Computed values

## Ag2BiGaS4 (I-42m)
PBEsol results
remark: without LO-TO splitting
maximum zone-center phonon frequency (no LO-TO splitting): 321 cm-1

## TaMo3Pt2Co2 (Fmm2)
PET-OMat-S (machine-learned potential) results
remark: without LO-TO splitting
maximum zone-center phonon frequency (no LO-TO splitting): 242 cm-1

## Ag2CoAl3 (P3m1)
MACE-MPA-0 (machine-learned potential) results
remark: without LO-TO splitting
maximum zone-center phonon frequency (no LO-TO splitting): 281 cm-1

## HfIrSn (F-43m)
PET-OMat-S (machine-learned potential) results
remark: without LO-TO splitting
maximum zone-center phonon frequency (no LO-TO splitting): 143 cm-1

## CaWMnP2 (I-4m2)
PET-OMat-S (machine-learned potential) results
remark: doubtful: it relaxed to a cell whose proportions differ from the given one's by over 8%; without LO-TO splitting
maximum zone-center phonon frequency (no LO-TO splitting): 357 cm-1

## FeCo4Ni3 (Pmm2)
PBEsol results
remark: without LO-TO splitting
maximum zone-center phonon frequency (no LO-TO splitting): 280 cm-1

## Ba2SOCl2 (C2)
rev-vdW-DF2 results
remark: without LO-TO splitting
maximum zone-center phonon frequency (no LO-TO splitting): 690 cm-1

## Hf2FeIn (P4/mmm)
PET-OMat-S (machine-learned potential) results
remark: without LO-TO splitting
maximum zone-center phonon frequency (no LO-TO splitting): 164 cm-1

## PbNbS3 (Pm-3m)
PET-MAD-S 1.6 (machine-learned potential) results
remark: without LO-TO splitting
maximum zone-center phonon frequency (no LO-TO splitting): 332 cm-1

## LaMg5Ga2 (Immm)
SevenNet-0 (machine-learned potential) results
remark: without LO-TO splitting
maximum zone-center phonon frequency (no LO-TO splitting): 229 cm-1

## Zr4GaCdC2 (P-6m2)
SevenNet-l3i5 (machine-learned potential) results
remark: without LO-TO splitting
maximum zone-center phonon frequency (no LO-TO splitting): 477 cm-1

## Y3Ni2MnAl3 (P-62m)
SevenNet-0 (machine-learned potential) results
remark: without LO-TO splitting
maximum zone-center phonon frequency (no LO-TO splitting): 275 cm-1

## CaPt4Ag (F-43m)
PBEsol results
remark: without LO-TO splitting
maximum zone-center phonon frequency (no LO-TO splitting): 251 cm-1

## ZnCdSe4 (P21/c)
SevenNet-l3i5 (machine-learned potential) results
remark: without LO-TO splitting
maximum zone-center phonon frequency (no LO-TO splitting): 260 cm-1

## C28H12F4N4O2S2 (P-1), at 1 GPa
r²SCAN+D3(BJ) results
remark: without LO-TO splitting
maximum zone-center phonon frequency (no LO-TO splitting): 3218 cm-1

## Zr5CrN6 (C2/m)
SevenNet-0 (machine-learned potential) results
remark: not the ground state; without LO-TO splitting
maximum zone-center phonon frequency (no LO-TO splitting): 501 cm-1

## V4Nb3 (R-3m)
MACE-MPA-0 (machine-learned potential) results
remark: doubtful: it relaxed to a cell whose proportions differ from the given one's by over 8%; without LO-TO splitting
maximum zone-center phonon frequency (no LO-TO splitting): 222 cm-1

## Ga2B2NP3 (P3m1)
PET-OMat-S (machine-learned potential) results
remark: without LO-TO splitting
maximum zone-center phonon frequency (no LO-TO splitting): 785 cm-1

## In4AlP5 (I-4m2)
PET-OMat-S (machine-learned potential) results
remark: without LO-TO splitting
maximum zone-center phonon frequency (no LO-TO splitting): 401 cm-1

## C2H6N10S2 (P-1)
rVV10 results
remark: without LO-TO splitting
maximum zone-center phonon frequency (no LO-TO splitting): 2914 cm-1

## Nb2TaVPb4Sb4 (I4mm)
PET-OMat-S (machine-learned potential) results
remark: without LO-TO splitting
maximum zone-center phonon frequency (no LO-TO splitting): 210 cm-1

## AgNaTa2O6 (Amm2)
PBEsol results
remark: without LO-TO splitting
maximum zone-center phonon frequency (no LO-TO splitting): 883 cm-1

## FrK2NbO4 (I-42m)
PBEsol results
remark: without LO-TO splitting
maximum zone-center phonon frequency (no LO-TO splitting): 797 cm-1

## MgSn3 (Pm-3m), on the lattice of LaSn3
MACE-MPA-0 (machine-learned potential) results
remark: without LO-TO splitting
maximum zone-center phonon frequency (no LO-TO splitting): 110 cm-1

## PtAuPb2 (Pmma)
PET-OMAD-S (machine-learned potential) results
remark: without LO-TO splitting
maximum zone-center phonon frequency (no LO-TO splitting): 159 cm-1

## ZrCo2P2 (I4/mmm)
PBEsol results
remark: without LO-TO splitting
maximum zone-center phonon frequency (no LO-TO splitting): 486 cm-1

## Ag4Bi (C2/m)
PET-MAD-S 1.6 (machine-learned potential) results
remark: without LO-TO splitting
maximum zone-center phonon frequency (no LO-TO splitting): 127 cm-1

## Ta3TiC2Si2 (P3m1)
PET-OMat-S (machine-learned potential) results
remark: without LO-TO splitting
maximum zone-center phonon frequency (no LO-TO splitting): 640 cm-1

## Ca3AlO4F (I4/mcm)
SevenNet-l3i5 (machine-learned potential) results
remark: without LO-TO splitting
maximum zone-center phonon frequency (no LO-TO splitting): 752 cm-1

## Zr3PdNiCuAl3 (P-6)
MACE-MPA-0 (machine-learned potential) results
remark: without LO-TO splitting
maximum zone-center phonon frequency (no LO-TO splitting): 304 cm-1

## Nb2ReS6 (Cm)
rVV10 results
remark: without LO-TO splitting
maximum zone-center phonon frequency (no LO-TO splitting): 385 cm-1

## CaCoGe (P4/nmm)
PBEsol results
remark: without LO-TO splitting
maximum zone-center phonon frequency (no LO-TO splitting): 274 cm-1